Compound & Case & Functional & Remark & Core-level O 1s binding energy (from the vacuum level of the adsorbate-free surface, calibrated to one measured line) [eV] & Core-level O 1s binding-energy shift (relative to the substrate's own line) [eV] \\
\hline
α-cristobalite SiO2(101) with 4.9 single silanols per nm² & O atom (bonded to O and Si of the surface) of reacted atomic O (turned into HO2 (with OH from the slab, on Si)), coverage 0.61 per nm² & HSE06 ΔSCF on r2SCAN+rVV10 geometries & its lab check passed, but had no case like this; other products may be lower; less sure, as electrons probably drifted into a level that the hole pulls down & 539.31 & 1.36 \\